rev-vdW-DF2//r²SCAN+rVV10 gives a neutral N atom on Si's site in Cl-covered Si(001)-2×1 (2.36 nm² surface cell) (remark: r2SCAN+rVV10 missed its lab check) a segregation energy from the ninth atomic layer to the top atomic layer, with that site's Cl gone to the gas as ½ Cl2 (negative if favourable) of 0.16 eV.